compound & system & theory & remark & reaction barrier referenced to the separately adsorbed reactants [eV] \\
\hline
reaction Ir(C2H4)2(Cp)* + H* → Ir(C2H4)2* + CpH* on Ir(100) & - & optB88-vdW//rev-vdW-DF2 & the same calculation in rev-vdW-DF2 missed its lab check; only an estimate, as no saddle converged & 0.42 \\
reaction of adsorbed Rh(cod) with adsorbed O to give adsorbed Rh(cyclo[CCH$_2$CH$_2$CHCHCH$_2$CH$_2$CH]) and adsorbed OH on Rh(100) & cod: 1,5-cyclooctadiene & optB88-vdW//rev-vdW-DF2 & the same calculation in rev-vdW-DF2 missed its lab check & 0.85 \\